| crystal | symmetry | observed | method | result |
|---|---|---|---|---|
| TlRhF$_6$ | R$\bar{3}$, rhombohedral | - | DFT-r2SCAN | volume 14 A^3/atom |
| Li$_2$FeSiO$_4$ | P$\bar{4}$2m, tetragonal | - | r²SCAN+U | mass per unit volume 3.24 g/cm^3; energy relative to the most stable decomposition products 36 meV/atom |
| NH$_4$B$_5$O$_8$·4H$_2$O | I$\bar{4}$, tetragonal | NH4B5O8(H2O)4 (Aea2): density 1.567 g/cm³ | r²SCAN+rVV10 | mass per unit volume 1.32 g/cm^3; energy relative to the most stable decomposition products 64 meV/atom; crystal binding energy relative to isolated atoms 4.87 eV per atom |
| TlSbO2 | Imma | - | HSE06+D3 | calculated E$_g$ (direct) 2.84 eV; mass per unit volume 7.72 g/cm^3; energy relative to the most stable decomposition products 26 meV/atom |